tetragonal As₂La₂MnS₂Zn (#115), biaxially strained by -0.5% in the (100) plane by PBEsol+SOC → highest spin magnetic moment among all atomic sites 3.669 μ_B, magnitude of the largest atomic orbital magnetic moment 0.029 μ_B
Cd7Se3Te4 (R3m), +3.6% shear strain between [1-100] and [0001] by SCAN+rVV10 → calculated Eg (direct) 0.399 eV
monoclinic Bi₂Ge₂Se₅ (#8) by DFT (PBEsol) (remark: doubtful: the gap is so narrow that the bands may be inverted) → electron band mass 0.13 m0
trigonal Al₆SSe₅ (#156), biaxially strained by +1.5% in the (0001) plane by HSE06+D3 → strain along the (0001) plane normal -1.005 %